When the second transition state in the aqueous cleavage of the Hf-O bond of Hf(OH)3-OAl(OH)2(H2O) (a cluster model of doped or mixed HfO2) by H3PO4 (3 further explicit waters, etchant at 1 mol/L, a path on which the metal first binds the new group; at this point: Hf-O breaks) is calculated with ωB97M-V/SMD//B3LYP-D4, the Wiberg bond index of the Hf–O bond to the leaving group is 0.09, the IAO-derived charge of the hafnium center is 1.75 e and the charge of the departing O atom in the intrinsic atomic orbital basis is -0.91 e. We ran ωB97M-V/SMD//B3LYP-D4 on water-solvated Hf(OH)F2-OHf(OH)3 (before any attack on the bond shown by the dash) and found that its Wiberg bond index of the Hf–O bond to the leaving group is 0.97, its IAO-derived charge of the hafnium center is 1.98 e, its charge of the departing O atom in the intrinsic atomic orbital basis is -0.85 e, its energy of the highest occupied molecular orbital is -11.119 eV and its LUMO level (possibly a diffuse orbital) is 0.502 eV.